Compound & Space group & Functional & Remark & E_mix (ref. RbKNa₂Se₂ and RbKNa₂S₂, both P4mm) [meV/atom] \\
\hline
Rb₂K₂Na₄SeS₃ & I4mm, tetragonal & optB88-vdW & doubtful: it includes the strain energy of another functional's geometry & 5.511 \\